DFT results

At the HSE12s level, trigonal In2Cu2Co (P3m1, no. 156) shows a computed bandgap of 0.00 eV.
According to B1WC, orthorhombic Cu2SnS3 (dicopper tin trisulfide) (Cmc21, no. 36) has a computed bandgap of 0.69 eV.
At the r2SCAN+SOC level, orthorhombic Sn3InAu4 (Pmm2, no. 25) (in the unit cell of Au4AgSn3) shows a computed bandgap of 0.00 eV.
According to HLE16, rhombohedral ordered Sn0.5Ge1.5O3 (R3, no. 146) has a computed bandgap of 3.68 eV.